Crystal; Symmetry; Theory; Result
C2Hf3Se2Ti; P3m1; r²SCAN; "ε_2^inter(3 eV) 8.0; ε_2^inter(5 eV) 11"
Ti4GaPN2; P-6m2; r²SCAN; "ε_2^inter(3 eV) 13; ε_2^inter(5 eV) 9.5"
Hf2Ru3Y; P4/mmm; r²SCAN; "ε_2^inter(3 eV) 13; ε_2^inter(5 eV) 12"
VAgAu2; P4/mmm; r²SCAN; "ε_2^inter(0.5 eV) 57; ε_2^inter(0.75 eV) 49; ε_2^inter(1 eV) 43; ε_2^inter(1.25 eV) 38; ε_2^inter(1.5 eV) 38; ε_2^inter(2 eV) 22"
GeRu; Pnma; r²SCAN; "ε_2^inter(3 eV) 14; ε_2^inter(5 eV) 12"
Cu2GaHf2InPd2; P-4m2; r²SCAN; "ε_2^inter(0.5 eV) 14; ε_2^inter(0.75 eV) 19; ε_2^inter(1 eV) 26; ε_2^inter(1.25 eV) 30; ε_2^inter(1.5 eV) 26; ε_2^inter(2 eV) 15"
AuLa4SeTe2; P2/m; r²SCAN+rVV10; "ε_2^inter(3 eV) 4.7; ε_2^inter(5 eV) 7.5"
Ge3Ir4Y2Zn; P-4m2; r²SCAN; "ε_2^inter(3 eV) 12; ε_2^inter(5 eV) 7.7"